According to DFT-LDA, cubic ReO3 [Pm-3m] (-1% biaxial strain in the (111) plane) has a resistivity times mean free path, ρλ (along c) of 12.65 10⁻¹⁶ Ω m², an energy relative to the unstrained cell of 2.532 meV/atom and a mean in-plane stress, positive in tension of -3.151 GPa.

According to DFT (PBEsol), hexagonal TiB2 has a resistivity times mean free path, ρλ (along c) of 27.87 10⁻¹⁶ Ω m².

At the DFT (PBEsol) level, Hf2NbC2N [P3m1] (on the lattice of Hf2ZrC2N) shows a resistivity times mean free path, ρλ (along c) of 21.43 10⁻¹⁶ Ω m².

According to r2SCAN meta-GGA, HfZrC2 [No. 123] (fixed HfTaC2 cell) has a resistivity times mean free path, ρλ (along c) of 30.34 10⁻¹⁶ Ω m².

According to DFT (PBEsol), HfWMoC2 [No. 160] (fixed TiWMoC2 cell) has a resistivity times mean free path, ρλ (along c) of 7.278 10⁻¹⁶ Ω m².

At the r2SCAN meta-GGA level, Ta2NbCN2 [No. 187] shows a resistivity times mean free path, ρλ (along c) of 78.66 10⁻¹⁶ Ω m².

At the DFT (PBEsol) level, Au2PdSn [No. 187] shows a resistivity times mean free path, ρλ (along c) of 10.39 10⁻¹⁶ Ω m².

At the DFT (PBEsol) level, AlB2-type ZrB2 [No. 191] shows a resistivity times mean free path, ρλ (along c) of 24.87 10⁻¹⁶ Ω m².

At the PBE+D4 level, rhombohedral Sb [R-3m] (remark: doubtful) shows a resistivity times mean free path, ρλ (along c) of 107.9 10⁻¹⁶ Ω m².

According to r2SCAN meta-GGA, Zr2Ni [No. 140] (external pressure of 3 GPa) has a resistivity times mean free path, ρλ (along c) of 16.00 10⁻¹⁶ Ω m².

According to DFT (PBEsol), Sn2CuIn [No. 187] has a resistivity times mean free path, ρλ (along c) of 9.898 10⁻¹⁶ Ω m².

At the DFT (PBEsol) level, CaRh2P2 [No. 139] shows a resistivity times mean free path, ρλ (along c) of 12.76 10⁻¹⁶ Ω m².